AgO2RbZn (I4mm, No. 107)
functional: N12
C33: 93.97 GPa
C44: 3.84 GPa
Voigt-Reuss-Hill Poisson ratio ν_VRH: 0.390
polycrystalline longitudinal sound velocity: 3.110 km/s
S-wave velocity of the polycrystalline material: 1.323 km/s
ΘD (elastic): 167.5 K

GePTe3 (R-3, No. 148), +3% (0001) biaxial strain
functional: rVV10
remark: without LO-TO splitting
highest-frequency Γ mode without LO–TO splitting: 264 1/cm